{"compound": "splitting of an adsorbed C2H6 molecule into 2 CH3 adspecies on Ir(111)", "method": "r²SCAN+rVV10//rev-vdW-DF2", "remark": "not checked against measurements", "ΔE_r (each adsorbed species calculated separately) [eV]": -0.06}
{"compound": "elementary step CH3CC* + * → CH2CC* + H* on θ-CuAl2(001) with Al termination", "method": "r²SCAN+rVV10//rev-vdW-DF2", "remark": "not checked against measurements; the surface itself rearranges", "ΔE_r (each adsorbed species calculated separately) [eV]": 0.10}
{"compound": "reaction cyclo[CH2CH2CH2CH2CH2CH]* → cyclo[CH2CH2CH2CH2CHCH]* + H* on Mo/N-terminated β-Mo2N(001)", "method": "r²SCAN+rVV10//rev-vdW-DF2", "remark": "not checked against measurements", "ΔE_r (each adsorbed species calculated separately) [eV]": -0.15}
{"compound": "*Al(CH3)Br2 → *AlBr2 + *CH3 on the Al-terminated (110) facet of Al3Ti", "method": "r²SCAN+rVV10//rev-vdW-DF2", "remark": "this method puts whole depositions too far uphill", "ΔE_r (each adsorbed species calculated separately) [eV]": 0.36}
{"compound": "COH* dissociation into OH* and C* on the Si-terminated TaSi2(10-12) surface", "method": "r²SCAN+rVV10//rev-vdW-DF2", "remark": "not checked against measurements; the surface itself rearranges", "ΔE_r (each adsorbed species calculated separately) [eV]": -1.15}
{"compound": "reaction MoF5* + Si* → MoF4* + SiF* on Si-terminated hexagonal MoSi2(10-11)", "method": "optB88-vdW//rev-vdW-DF2", "remark": "this method puts whole depositions too far uphill; the surface itself rearranges", "ΔE_r (each adsorbed species calculated separately) [eV]": -0.64}
{"compound": "reaction Ru(Me-amd)2* → Ru(Me-amd)* + Me-amd* on Ru(10-15)", "system": "Me-amd: N,N'-dimethylacetamidinate", "method": "RPBE//rev-vdW-DF2", "remark": "this method puts whole depositions too far uphill", "ΔE_r (each adsorbed species calculated separately) [eV]": -0.79}
{"compound": "*CH2CH → *CH2C + *H over Mo(111)", "method": "RPBE//rev-vdW-DF2", "remark": "not checked against measurements", "ΔE_r (each adsorbed species calculated separately) [eV]": -0.39}
{"compound": "amorphous Ta2O5 film surface with an areal OH density of 4.7/nm²", "system": "reaction Hf(OtBu)4 → Hf(OtBu)3* + OtBu* (Hf(OtBu)4 = tetrakis(tert-butoxo)hafnium), slab cell with a surface area of 1.27 nm²", "method": "r²SCAN+rVV10", "remark": "not checked against measurements; one patch of a glass that a learned potential made; the slab has a lower form", "reaction energy to the adsorbed products, relative to the separated reactants [eV]": -2.15}
{"compound": "methylated amorphous SiO2 with 2.8 Si-CH3/nm² and 1.4 OH/nm² (model of SiOCH)", "system": "reaction OH* + PhCOOH → C7H5O2* + H2O (PhCOOH = benzoic acid), slab cell with a surface area of 1.45 nm²", "method": "rev-vdW-DF2//r²SCAN+rVV10", "remark": "not checked against measurements; one patch of a glass that a learned potential made; the slab may have a lower form", "reaction energy to the adsorbed products, relative to the separated reactants [eV]": -0.47, "overall energy change of reaction from isolated reactants to isolated products [eV]": 0.00, "ΔE_des (gaseous product) [eV]": 0.47}
{"compound": "amorphous Al2O3 film surface with an areal OH density of 7.2/nm²", "system": "reaction [C5H7O2]* + Mo(C6H6)2 → [C5H7O2]Mo(C6H6)* + C6H6 at a full inhibitor layer of acetylacetone (enol) (bound by Hacac + OH* → C5H7O2* + H2O; 3.6 per nm²), slab cell with a surface area of 1.11 nm²", "method": "HSE06-D3(BJ)//r²SCAN+rVV10", "remark": "not checked against measurements; a structure isn't fully relaxed; one patch of a glass that a learned potential made; the slab has a lower form", "overall energy change of reaction from isolated reactants to isolated products [eV]": 1.52}
{"compound": "Cu (111), bare", "system": "reaction [C2F3O2]* + HfCl4 → Cl* + [C2F3O2]HfCl3* at a full inhibitor layer of CF3COOH (bound by CF3COOH → C2O2F3* + ½ H2; 6.1 per nm²), less one molecule per cell,, slab cell with a surface area of 1.48 nm²", "method": "r²SCAN+rVV10", "remark": "not checked against measurements", "reaction energy to the adsorbed products, relative to the separated reactants [eV]": -1.18}
{"compound": "Co(CH2CHCH2)(CO)3* fragmentation step giving Co(CO)3* + CH2CHCH2* on a CoAl(110) slab with an Al/Co mixed termination", "method": "rev-vdW-DF2", "remark": "this method puts whole depositions too far uphill", "ΔE_r (each adsorbed species calculated separately) [eV]": -3.07}
{"compound": "CH3N* → CH2N* + H* on Co/Si-terminated CoSi(100)", "method": "optB88-vdW//rev-vdW-DF2", "remark": "not checked against measurements", "ΔE_r (each adsorbed species calculated separately) [eV]": 0.44}
{"compound": "transfer of the cyclopentadienyl ring from adsorbed CpAl(N(CH3)2)2 to the Al/Ni-terminated NiAl(110) surface to leave adsorbed Al(N(CH3)2)2", "method": "RPBE//rev-vdW-DF2", "remark": "this method puts whole depositions too far uphill", "ΔE_r (each adsorbed species calculated separately) [eV]": 0.00}
{"compound": "silicon-rich a-SiN:H ([H] = 13 at.%, cell composition Si52N56H16)", "system": "reaction Si-Si + HF → Si-F + H-Si of one molecule with one Si-Si bond, avg. over 3 typical bond sites", "method": "r²SCAN+rVV10", "remark": "this method missed its lab check on reaction energies; the glass is a bond-switching model; many such bonds gave no path", "energy of reaction from the separated gas molecule and glass, negative when energetically favored [eV]": -0.93}
{"compound": "fluorinated β-Ga2O3(010), with 11.6 F per nm²", "system": "ligand transfer F* + Al(C2H5)3 → C2H5* + AlF(C2H5)2, which hands C2H5 to a top Ga atom (originally bonded to 3 F and 2 O), 1.37 nm² cell", "method": "RPBE//r²SCAN+rVV10", "remark": "not checked against measurements; the surface is metastable, as it has a lower form", "ΔE_r from isolated reactants to desorbed products [eV]": -1.51, "reaction energy to the adsorbed products, referenced to the separated reactants, excluding desorption [eV]": -1.46, "energy to desorb the gaseous product [eV]": -0.05}
{"compound": "hybrid organosilica glass (SiCOH) with CH2 substituted for one in four bridging oxygens (simulation cell Si32C16O48H32)", "system": "reaction Si-C + H2 → Si-H + H-C of one molecule with one Si-C bond, 1.88 Å bond selected for a low-energy activated complex, first shell of 1 O and 3 C for the attacked Si, 2 H and 2 Si for the leaving C, Si–C–neighbor angles 107°, 108°, 117°", "method": "PBE0-D3(BJ) on r²SCAN+rVV10 geometries", "remark": "the same calculation in r2SCAN+rVV10 missed its lab check on reaction energies; the glass is a bond-switching model", "energy of reaction from the separated gas molecule and glass, negative when energetically favored [eV]": 0.23}
{"compound": "W (110), bare", "system": "reaction [C2H6N]* + HfCl4 → Cl* + [C2H6N]HfCl3 at a full inhibitor layer of tris(dimethylamino)(methyl)silane (bound by SiMe(NMe2)3 → SiC5H15N2* + C2H6N*; 1.3 per nm²), slab cell with a surface area of 1.48 nm²", "method": "optB88-vdW//r²SCAN+rVV10", "remark": "not checked against measurements", "reaction energy to the adsorbed products, relative to the separated reactants [eV]": -1.11, "overall energy change of reaction from isolated reactants to isolated products [eV]": -0.29}
{"compound": "CHNH2(a) → CHNH(a) + H(a) step on the C49-TiSi2(021) slab terminated by Si (bulk cell with a < c < b)", "method": "RPBE//rev-vdW-DF2", "remark": "not checked against measurements", "ΔE_r (each adsorbed species calculated separately) [eV]": -0.28}
{"compound": "Al(CH3)ClF* fragmentation step giving AlClF* + CH3* on a RhAl(110) slab with an Al/Rh mixed termination", "method": "optB88-vdW//rev-vdW-DF2", "remark": "this method puts whole depositions too far uphill", "ΔE_r (each adsorbed species calculated separately) [eV]": 0.18}
{"compound": "clean Si(001)-(2×1) under −1.5% biaxial strain", "system": "reaction P (second layer) + Si (top layer) → P (top layer) + Si (second layer) (direct exchange between the top two layers; the two bonded atoms swap places directly, with no adatom or vacancy to help), lateral cell area of 2.29 nm²", "method": "rev-vdW-DF2//r²SCAN+rVV10", "remark": "not checked against measurements", "ΔE_rxn [eV]": -0.57, "E_rxn to the product, at the best site located [eV]": -0.62}
{"compound": "the reaction Al(C2H5)F2* → Al(C2H5)F* + F* on Al-terminated γ-TiAl(110)", "method": "optB88-vdW//rev-vdW-DF2", "remark": "this method puts whole depositions too far uphill", "ΔE_r (each adsorbed species calculated separately) [eV]": 0.45}
{"compound": "cyclo[C(CHCH)CCHCHCH](ads) + O(ads) → cyclo[C(CHC)CCHCHCH](ads) + OH(ads) on Rh(211)", "method": "rev-vdW-DF2", "remark": "not checked against measurements", "ΔE_r (each adsorbed species calculated separately) [eV]": -0.19}
{"compound": "ring ligand loss from adsorbed Ta(cyclo[CCHCHCHCH])(CO)4 to give Ta(CO)4* and cyclo[CCHCHCHCH]* on the Al termination of Al3Ta(110)", "method": "r²SCAN+rVV10//rev-vdW-DF2", "remark": "this method puts whole depositions too far uphill", "ΔE_r (each adsorbed species calculated separately) [eV]": 0.16}
{"compound": "hydrogenated amorphous silicon-carbon alloy (a-SiC:H) with 42 at.% H (model composition Si40C44H60)", "system": "reaction Si-H + NH3 → Si-NH2 + H2 of one molecule with one Si-H bond, at one 1.49 Å bond picked as typical, with the attacked Si bonded to 1 H, 2 C and 1 Si, and the leaving H to 1 Si", "method": "PBE0-D3(BJ) on r²SCAN+rVV10 geometries", "remark": "the same calculation in r2SCAN+rVV10 missed its lab check on reaction energies; the glass is a bond-switching model", "reaction energy (relative to the gas-phase molecule and pristine glass, by-product in the gas phase, negative if exothermic) [eV]": -0.16}
{"compound": "HCO* → CH* + O* on Ni/Si-terminated NiSi(111)", "method": "rev-vdW-DF2", "remark": "not checked against measurements", "ΔE_r (each adsorbed species calculated separately) [eV]": -0.97}
{"compound": "*SiH2 → *SiH + *H on NbSi2(10-12) (Si-terminated)", "method": "r²SCAN+rVV10//rev-vdW-DF2", "remark": "not checked against measurements", "ΔE_r (each adsorbed species calculated separately) [eV]": -0.47}
{"compound": "the reaction CH3CH(CH3)NCH* → CH3C(CH3)NCH* + H* on Si-terminated CoSi2(111)", "method": "r²SCAN+rVV10//rev-vdW-DF2", "remark": "not checked against measurements", "ΔE_r (each adsorbed species calculated separately) [eV]": 0.32}
{"compound": "*CH2NH → *CHNH + *H on NiSi2(111) (Si-terminated)", "method": "optB88-vdW//rev-vdW-DF2", "remark": "not checked against measurements", "ΔE_r (each adsorbed species calculated separately) [eV]": 0.46}
{"compound": "amorphous TiO2 with 4.1 OH per nm²", "system": "reaction OH* + BuPO3H2 → O2P(OH)Bu* + H2O (BuPO3H2 = butylphosphonic acid), 1.46 nm² cell", "method": "rev-vdW-DF2//r²SCAN+rVV10", "remark": "not checked against measurements; one patch of a glass that a learned potential made; other bonds change too; the path is probably at a poor site", "reaction energy to the adsorbed products, relative to the separated reactants [eV]": -1.53, "overall energy change of reaction from isolated reactants to isolated products [eV]": -1.26, "ΔE_des (gaseous product) [eV]": 0.27}
{"compound": "hydroxylated m-ZrO2(-111) with 4.5 × 10¹⁴ bridging OH/cm²", "system": "reaction O-H* + Ru(EtCp)(NC4H4) → O-Ru(NC4H4)* + EtCpH (Ru(EtCp)(NC4H4) = (ethylcyclopentadienyl)(pyrrolyl)ruthenium), slab cell with a surface area of 1.33 nm²", "method": "HSE06-D3(BJ)//r²SCAN+rVV10", "remark": "not checked against measurements", "reaction energy to the adsorbed products, relative to the separated reactants [eV]": 0.11, "overall energy change of reaction from isolated reactants to isolated products [eV]": 1.71, "reaction energy from the separated reactants to the separated products, with the surface annealed [eV]": 1.03, "ΔE_des (gaseous product) [eV]": 1.60}